Calculated properties

cubic GaP, carbon on the gallium site, in the q = +1 charge state
functional: DFT-HSE06
shortest C–P distance around C (×4): 1.99 angstrom
force constant k of the C–P stretch (4 nearest P atoms): 4.8 eV/Å²

α-Al2O3 in R-3c, vacancy of O, net spin 1 μB at charge +1 and 0 μB at charge 0
functional: DD-r2SCAN
remark: such values missed their lab check
FWHM at 0 K of the luminescence from electron capture by a centre of charge +1: 0.77 eV
luminescence band width at 0 K for capture of a hole by the defect with charge 0: 0.81 eV

amorphous HfO2 on an amorphous In3GaZn2O8 substrate, O atom (bonded to 1 Ga at 1.91 Å, 1 Hf at 2.09 Å and 2 In at 2.16 to 2.33 Å; 2.2 Å from the defect's centre; 1.1 Å into the amorphous In3GaZn2O8 from the interface) at an O vacancy (charge +2; 1.6 Å into the amorphous In3GaZn2O8 from the interface) in a stack
functional: HSE06 ΔSCF
remark: atoms' shifts narrowly missed their lab check; one small model of the interface; includes a wider rearrangement of the stack
O 1s XPS peak shift toward higher binding energy from the average position inside the amorphous In3GaZn2O8 before the defect is introduced: 1.05 eV

4H-SiC in P63mc, P on Si's site next to a vacancy of C, 4H polytype, charge +2, spin 1/2, on the quasi-cubic site of C and the quasi-cubic site of Si, about C3v symmetry, nucleus: Si with 3 C at 1.85 to 1.86 Å, 3.25 Å from the atom with the most spin, mean of 3 alike
functional: r2SCAN on HSE06 geometries
net spin within the atom's Voronoi cell: 0.079 electrons

solid Sn(C17H31N2)Cl (C17H31N2 has SMILES CCCCC(=NC1CCCCC1)[N-]C1CCCCC1), molecular crystal, space group Cmc21, 2 formula units per primitive cell
functional: rev-vdW-DF2
crystal density: 1.503 g/cc
shortest lattice parameter: 8.750 angstrom
second largest of the lattice parameters a, b and c: 12.282 angstrom
longest unit-cell edge: 17.177 angstrom

rearranged form of amorphous SiO2 with OH, 1.45 nm² surface cell
functional: r2SCAN+rVV10
remark: one patch of a glass that a learned potential made
E_HOMO of the slab's top half (vs. vacuum level): -8.07 eV
conduction band minimum of the slab's upper half relative to vacuum: -1.61 eV

CH2CHCHCH2/Rh(111), surface cell area 1.01 nm²
functional: rev-vdW-DF2
surface work function at 4.0 adsorbates/nm²: 3.94 eV
q_Bader per adsorbate (average, 4.0 nm⁻²): -0.31 e

hydrogen-terminated silicon (111) with one Si-H bond per top-layer atom, etch step (*Si)SiHF2 + HCl(g) → *SiH + SiHClF2(g) (HCl breaking the last Si-Si back bond), 1.15 nm² surface cell
functional: HSE06-D3(BJ)//r2SCAN+rVV10
remark: its k-points omit Γ, so the gap may be too wide
calculated band gap of the thin slab before the reaction step, including surface states: 1.85 eV
E_HOMO (slab, before reaction, vs. vacuum): -5.56 eV
position of the slab's lowest empty level prior to reaction, with the vacuum level set to zero: -3.71 eV
calculated transition-state bandgap of the thin slab with surface states: 1.86 eV
calculated HOMO–LUMO gap of the thin slab after the step (including surface states, any gaseous product removed): 1.85 eV
E_HOMO − E_vac of the slab (after the step, any gaseous product desorbed): -5.32 eV

substitutional nitrogen impurity (N_O) in an amorphous oxide of In and Zn in the atomic ratio 5:1, at an O site with original In–O bond lengths of 2.04, 2.07 and 2.11 Å
functional: HSE06 (relaxed in HSE06)
remark: a learned potential made the glass; not checked against measurements, and a related check on crystals missed; the RPA puts such levels lower in energy; one site in one model
E_CBM - E(+/−): -0.08 eV

porous organosilicate glass (SiCOH) with two methyl groups to three Si (modelled as Si27C18O45H54), one Ar atom, at one cell's lowest site, centred 2.83 Å from the nearest atom of the undisturbed glass, closest contact Ar to H 2.98 Å
functional: PBE0-D3(BJ) on r2SCAN+rVV10 geometries
remark: not checked against measurements; the glass is a bond-switching model
gas insertion energy E_ins (w.r.t. the free gas, negative for binding): -0.18 eV

the reaction COOH* → CO2* + H* on Mo(110)
functional: optB88-vdW//rev-vdW-DF2
remark: the same calculation in rev-vdW-DF2 missed its lab check
activation energy from the adsorbed reactant: 0.73 eV

the gas-phase dissociative ionization e⁻ + HfEt(NMe2) → HfEt + NMe2⁺ + 2 e⁻
functional: r2SCAN-D4//ωB97X-D3(BJ)
remark: not checked against measurements; the spin-orbit correction may lower a closed shell slightly too much; a ground state's spin is unsure; the ion is taken intact, though it has a lower isomer
0 K thermochemical threshold energy: 12.53 eV

gaseous Ru(CO)4(NCMe)⁻, doublet, in loosely held pieces, anion of: (acetonitrile)tetracarbonylruthenium
functional: ωB97X-D3(BJ)
stockholder (Hirshfeld) charge on Ru: 0.09 e
spin population (Hirshfeld) of the ruthenium atom: 0.54

tetragonal (P42/nmc) HfO2 co-doped with Gd on 12.5% and Ge on 6.25% of the cation sites, with compensating vacancies on 3.12% of the O sites, zero pressure, one Hf26Gd4Ge2O62 SQS
functional: HSE06 on r2SCAN+rVV10 geometries
remark: not checked against measurements; the tetragonal cell is distorted, and is tetragonal only on average; 4f levels left out
energy of the highest filled state with respect to the polar Pca2_1 phase's, with the anions as the alignment reference: -0.01 eV
E_CBM − E_CBM(polar Pca21 phase), aligned at the anions: 0.59 eV

W in Im-3m, He trapped at a vacancy, He next to 14 W
functional: DFT-r2SCAN
remark: rough, from a coarse k-mesh
V_rel: -3.5 Å^3

a shorted capacitor of tetragonal (P4mm) BaTiO3 (001) between RuO2-ended SrRuO3(001) electrodes, 9 cation planes thick, ending in BaO, cubic perovskite SrRuO3 strained to fit the film, abrupt single-domain model, polarity named as it started, at the interface that the polarization points toward
functional: r2SCAN+rVV10
remark: not checked against measurements; the film lost most of its polarization as it relaxed
Ba(film)–Ru(electrode) contacts per unit interface area: 25.4 per nm²
shortest Ba(film)–Ru(electrode) distance: 3.43 angstrom
average contact length d_avg from barium in the film to ruthenium in the electrode: 3.43 angstrom
Ba(film)–Sr(electrode) contacts per unit interface area: 6.4 per nm²
shortest Ba(film)–Sr(electrode) distance: 3.94 angstrom
average contact length d_avg from barium in the film to strontium in the electrode: 3.94 angstrom